DFT results

CaBi₂SnO₆ [R3]; WC; calculated largest energy gap near the Fermi level 3.018 eV; calculated electronic gap between occupied and empty levels 3.018 eV